DFT results

| crystal | system | method | remark | result |
|---|---|---|---|---|
| aqueous [CoF5(OH)]³⁻ | octahedral, quintet | B3LYP-D4/C-PCM with no outer waters | a species may have a lower form | shortest bond length from Co to F 1.934 Å; longest bond length from Co to F 2.017 Å; bond length from Co to hydroxide 1.929 Å |
| the reaction RuO(EtCp)* → Ru(EtCp)* + O* on Ru(10-15) | - | r2SCAN+rVV10//rev-vdW-DF2 | the same calculation in rev-vdW-DF2 missed its lab check | activation barrier from the adsorbed reactant 0.60 eV |
| N₂ on an initially clean TiO₂(101) surface, anatase polymorph | molecular adsorbate, areal density 0.86 nm⁻² | r2SCAN+rVV10 | - | deformation energy of the surface 0.03 eV; deformation energy of the adsorbate 0.00 eV; interaction energy of the deformed adsorbate and surface -0.37 eV; nonlocal dispersion term of the adsorption energy -0.12 eV; zero-point energy change on adsorption 0.04 eV; highest harmonic wavenumber of the adsorbate 2439 cm-1 |
| low-density a-InGaZnO₄ (ρ = 5.24 g/cm³) | O atom (neighbours Ga at 1.82 Å (which has 3 O), In at 2.09 Å (5 O), In at 2.14 Å (5 O); 3.21 Å from the defect) at an O vacancy holding one H (charge 0; as H on metal; the missing O was bonded to 1 Ga and 2 Zn; nearest metals Ga at 1.7 Å, Zn at 1.8 Å, Zn at 1.8 Å, In at 3.1 Å and Zn at 3.5 Å) | HSE06 on r2SCAN geometries | a learned potential made the glass; it may ionize in a larger cell; this form is never the stable one in HSE06 | net s spin on the atom (in its PAW sphere) 0.004 electrons; net p spin on the atom (in its PAW sphere) 0.035 electrons |